| formula | symmetry | system | method | remark | result |
|---|---|---|---|---|---|
| Mg2CdZn2O5 | No. 166 | under uniaxial strain of +1.5% in the [1-100] direction | DFT-PBEsol | - | energy relative to the unstrained cell 1.365 meV/atom; uniaxial stress, positive in tension 2.983 GPa |
| Zr2ReRh | No. 123 | - | DFT-HSE06 | - | computed band gap 0.00 eV |
| LaAgSeTe | No. 166 | - | DFT-r2SCAN | without LO-TO splitting | highest zone-center phonon 174 cm⁻¹ |
| ZrInSn2 | No. 123 | - | optB88-vdW | - | volume 24.0 Å³ per atom |
| Al2InP3 | P6322 | - | DFT-HSE06 | - | density of states within about 0.4 eV of the Fermi level 0.242 states/eV per atom |
| InGa4PAs4 | No. 160 | - | PET-OMat-S (machine-learned potential) | - | volume 24.4 Å³ per atom |
| TiPt6Pd | No. 123 | - | EAM (force field) | - | bulk modulus 253 GPa |
| La2Rh4FeNiB2 | No. 139 | - | DFT-r2SCAN | - | volume 15.1 Å³ per atom |
| In3Te4 | No. 166 | - | DFT (LDA) | - | volume 29.5 Å³ per atom |
| Nb5Fe | No. 123 | (001) plane strained biaxially by -0.8% | MEAM (force field) | without LO-TO splitting | highest zone-center phonon 221 cm⁻¹ |
| In4BAs2PSb2 | Cm | -1.6% biaxial strain in the (001) plane | HSE12s+SOC | - | computed smallest direct gap 0.393 eV; energy relative to the unstrained cell 4.990 meV/atom; mean in-plane stress, positive in tension -1.915 GPa |
| Mo3TiC4 | No. 65 | - | DFT-HSE06 | - | volume 10.0 Å³ per atom |
| Fe3GeAl2 | No. 123 | - | DFT-HSE06 | doubtful: the cell isn't fully relaxed | formation energy 0.06 eV per atom |
| CaAu4Sb | No. 216 | - | DFT-HSE06 | - | computed band gap 0.00 eV |
| Tl2SnMg2Te4 | No. 12 | - | MS0 | doubtful: it includes the strain energy of another functional's geometry | formation energy -0.51 eV per atom |
| MgIrRhAl | No. 216 | - | DFT-r2SCAN | without LO-TO splitting | highest zone-center phonon 357 cm⁻¹ |
| VTiCN | No. 166 | - | HSE03 | - | density of states within about 0.2 eV of the Fermi level 0.358 states/eV per atom |
| Mg2NiCu | No. 123 | - | PET-OMat-S (machine-learned potential) | without LO-TO splitting | highest zone-center phonon 295 cm⁻¹ |
| WRuIrRh | No. 47 | - | mBEEF | - | formation energy -0.28 eV per atom |
| AuAg3 | No. 139 | (001) plane strained biaxially by -2% | r²SCAN+D3(BJ)-ATM | - | density of states within about 0.2 eV of the Fermi level 0.245 states/eV per atom; mean Fermi velocity 13.63 10⁵ m/s; energy relative to the unstrained cell 4.907 meV/atom; mean in-plane stress, positive in tension -2.276 GPa |
| WCo3Al2 | No. 123 | - | DFT-HSE06 | - | volume 11.5 Å³ per atom |
| Pt5S3Se5Te2 | No. 156 | (0001) plane strained biaxially by -1% | rVV10 | - | lowest optical phonon at the zone centre (negative if imaginary) 13.15 cm⁻¹ |
| RbPbTlBr6 | No. 149 | (11-20) plane strained biaxially by +1.5% | DFT-r2SCAN | - | energy relative to the unstrained cell 0.532 meV/atom; mean in-plane stress, positive in tension 0.142 GPa |
| Nb2Pd2LiAg | No. 38 | - | DFT-PBEsol | - | computed band gap 0.00 eV |
| L12 TaCo3 | - | (001) plane strained biaxially by +0.75% | PBEsol+DMFT | - | largest lasting moment of a d shell in the paramagnet 0.230 μB; largest instantaneous moment of a d shell 1.445 μB; mass enhancement of the quasiparticles 1.492 |
| Ca2AlGaSb2O10 | C2 | - | r²SCAN+D3(BJ) | - | electron effective mass 0.39 electron masses |
| GaNbO4 | F-43m | - | WC | - | Poisson's ratio (Hill average) 0.417; longitudinal speed of sound in a polycrystal 6.607 km/s; transverse speed of sound in a polycrystal 2.495 km/s; elastic Debye temperature 286.6 K |
| Al3PSb2 | No. 156 | - | DFT-r2SCAN | - | computed smallest direct gap 0.754 eV |
| Cr4Ru | No. 87 | (001) in-plane biaxial strain of +2%, no out-of-plane cell relaxation | revTPSS | - | density of states within about 0.2 eV of the Fermi level 1.200 states/eV per atom |
| TiPtGe | No. 187 | - | HSEsol | - | computed band gap 0.00 eV |
| tetraarsenic triselenide (As4Se3) | No. 166 | at 4.5 GPa | vdW-DF3-opt1 | without LO-TO splitting | highest zone-center phonon 265 cm⁻¹ |
| FePTe | No. 14 | cell parameters taken from FeAsTe | LAK | - | computed smallest direct gap 1.179 eV |